Calculated properties

willemite-II Si3N4 in I-43d, at 15 GPa; r²SCAN; ρ_calc: 3.665 g/cc; mean nearest-neighbour (NN) spacing: 1.716 angstrom; d_min(Si–any atom): 1.716 angstrom; vs observed: Si3N4 (phase not stated) at ambient pressure: density 3.184 g/cm³